Simulation summary

BeGeN₂ in I4̄2d, no. 122, (110) face, 7.4 Å slab; DFT-PBEsol; VBM depth below vacuum 5.9 eV
lanthanum tin oxide La₂Sn₂O₇ in Fd3̄m, no. 227, Hf substitutional on Sn (HfSn), substituted fraction x = 1/8; DFT-HSE06 (remark: doubtful: it includes the strain energy of another functional's geometry); ΔE_sub -5.7 eV
ordered Sc₀.₃₇₅In₀.₁₂₅Al₀.₅N in Pm, no. 6; DFT-PBEsol; incompressibility 167 GPa
InAl3B4As8 in Cm, neutral As vacancy (site 1 of 8), 48-atom cell, from the pure elements; DFT-r2SCAN; formation enthalpy 1.6 eV
Ir4Pt2Al3Co3 in I4/mmm; PBEsol+DMFT; largest lasting magnetic moment of any d shell in the paramagnetic regime 1.081 μ_B; instantaneous d-shell moment (maximum over sites) 1.697 μ_B; quasiparticle mass renormalization 1.938
Ti-Pd-In compound TiPd₂In in P6₃/mmc, no. 194, (101̄0) face, 11.4 Å slab; DFT-HSE06; calculated energy band gap 0.0 eV
Sr2GeTe4 in Ama2, neutral Ge vacancy, 28-atom cell; DFT-PBEsol; calculated largest gap near EF 0.224 eV; calculated energy separation between the highest filled and lowest empty states 0.224 eV
SrMnGa2Ge in P2/m, Si substituting for Ga, 1 in 12; DFT-PBEsol; D(E) averaged from about 0.4 eV below to about 0.4 eV above EF 0.500 states/eV per atom; spin polarisation of the electronic states near the Fermi level 11.42 %; net spin magnetisation per cell 1.606 μ_B; largest atomic spin magnetic moment 0.664 μ_B
Ta4W3Mo4 in C2/m, neutral Ta-on-Mo antisite (next to 3 Mo, 2 Ta and 3 W), 44-atom cell; DFT-PBEsol; D(E) averaged from about 0.4 eV below to about 0.4 eV above EF 0.550 states/eV per atom
magnesium titanium oxide MgTiO₃ in P1̄, no. 2, (100) face, 5.0 Å slab; DFT-HSE06; E_surf 0.7 J m-2
Mg-Sn compound MgSn₂ in C2/m, no. 12; DFT-r2SCAN; heat of formation 0.0 eV atom⁻¹
ZnLiBO₃ in P1̄, no. 2, neutral O vacancy (VO) (site 5 of 6), 48 atoms/cell; DFT-r2SCAN; average nearest-neighbor outward relaxation at the defect site -0.121 angstrom; largest displacement of a host atom 0.518 angstrom
Li₂SO₄ in Cmcm, no. 63, neutral O vacancy (VO) (3-fold site), 42 atoms/cell; DFT-HSE06; calculated largest gap near EF 7.458 eV; calculated energy separation between the highest filled and lowest empty states 7.458 eV
titanium niobium germanide Ti₃Nb₃Ge₄ in Amm2, no. 38; OFR2 (remark: doubtful: it includes the strain energy of another functional's geometry); heat of formation -0.6 eV atom⁻¹
NaCl-type NpAs, (001) face, 8.6 Å slab; DFT (LDA); electron work function 3.8 eV
Cd2OTe in I-42d, (110) surface, 4.1 Å film; DFT-PBEsol; VBM depth below vacuum 5.7 eV